[r2SCAN meta-GGA] reduced-density amorphous InGaZnO4 (ρ = 4.75 g cm⁻³), O atom (bonded to 2 In and 1 Ga; 3.31 Å from the defect) at interstitial H (charge -1; as a hydroxyl; nearest metals In at 2.6 Å, Zn at 2.7 Å, In at 2.7 Å, Ga at 3.0 Å and Ga at 3.1 Å) (remark: such values missed their lab check; a learned potential made the glass; metals trap two of the electrons, and in HSE06 such forms are almost never as stable as charge +1): C_Q(¹⁷O) = 5.42 MHz, quadrupole asymmetry parameter η = 0.39